In2AgZr in P4/mmm, No. 123 was studied in r2SCAN, where its lattice constant a equals 4.435 Å, its lattice constant c equals 4.223 Å, its density equals 8.571 g/cm³ and its mean distance to the nearest neighbour equals 3.062 Å. Within r2SCAN, AuAs3O8 in C2/m, No. 12 (remark: doubtful: two programs disagree under PBEsol) is found to have a density of 5.268 g/cm³, a lattice constant b of 5.218 Å, a lattice constant c of 8.313 Å, a β of the conventional cell of 99.01 ° and a mean distance from the Au site to its 2 nearest neighbours of 2.022 Å. Within HSE06, BaSrPtSi in R3m is found to have a volume of 35.2 Å³/atom. AuGeAs2 in C2/m, No. 12 (under 20 GPa pressure) was studied in PBEsol, where its volume equals 16.4 Å³/atom.